DFT results

rhombohedral Sr4Te3(10-11) surface in No. 166, 11.9 Å film | N12-SX | electron work function 2.9 eV
SrIr4Ga2Ge4, (001) film, about 9 Å thick (on the ordered crystal's own axes), with Si for the outermost Ge | DFT-r2SCAN | electron work function 4.7 eV
Mn2As, (110) film, about 8 Å thick, with Cu for the outermost Mn | DFT-HSE06 (remark: doubtful) | electron work function 4.3 eV
trigonal Ag2RhBr6 in No. 162, 2D slab, 2 layers | DFT (LDA) (remark: doubtful) | electron work function 6.3 eV
tetragonal Sc4Ge2O(100) surface in No. 139, 6.2 Å film | DFT-r2SCAN | electron work function 3.4 eV
tetragonal Mn2Zr2CGe2(100) surface in No. 139, 5.7 Å film | DFT-PBEsol | electron work function 4.0 eV
epsilon-Ti2N(101) surface, 10.2 Å film | DFT-r2SCAN | electron work function 3.0 eV
ZrIrCu in Cmcm, (100) surface, 6.3 Å film | DFT-PBEsol | electron work function 4.5 eV
Sc6Te2Se in C2/m, (010) surface, 5.7 Å film | DFT-r2SCAN | electron work function 3.2 eV
rhombohedral SrCa2MgAu4(10-10) surface in No. 166, 5.7 Å film | DFT-HSE06 | electron work function 3.0 eV
orthorhombic Cu2AlTeSe2(100) surface in No. 36, 5.9 Å film | vdW-DF2 | electron work function 5.6 eV
VMo2, slab cut parallel to the (010) plane, about 11 Å thick ({110} on the underlying cubic axes) | rMS-RPBEl | electron work function 4.4 eV